Computed values

* monoclinic BiTl2SbTe4 (space group P2/m): r²SCAN+rVV10 average volume per atom 34.0 Å³/atom